DFT results

According to r2SCAN meta-GGA, the Ca-Y-Pt compound CaY₂Pt₂ (space group P4/mbm, no. 127) has a C_abs/V of a small sphere in water (400–700 nm) of 23 μm²/μm³ and a C_abs/V of a small sphere in water (700–1350 nm) of 6.4 μm²/μm³. At the r2SCAN meta-GGA level, TaVNi (space group Imma) shows a C_abs/V of a small sphere in water (400–700 nm) of 11 μm²/μm³ and a C_abs/V of a small sphere in water (700–1350 nm) of 3.8 μm²/μm³.